rev-vdW-DF2 run on the reaction cyclo[CCHCHCHCH]* → cyclo[CCCHCHCH]* + H* on Al/Cu-terminated η2-CuAl(001) (axes b < c < a) finished: d_TS(C-H), breaking bond = 1.76 Å, imaginary frequency of the transition state (magnitude, rigid slab) = 1029 cm-1, transition-state net Bader charge of the adsorbate = -1.84 e, zero-point energy correction to the forward activation energy = -0.17 eV